film of TiN 2 nm thick with scandium segregated at its Σ5(210) grain boundaries by VASP (PBEsol), unrelaxed → log10 of the lifetime in hours 0.29, solution energy of copper 0.624 eV, migration barrier of copper 0.869 eV, boundary energy 2.20 J/m²
Cu–0.18 at.% Zr alloy (80 nm grain size, Σ5(310) GBs) by PBE activation and segregation energies in a Korhonen-type stress, solute and void model → log10 of the lifetime in hours 6.36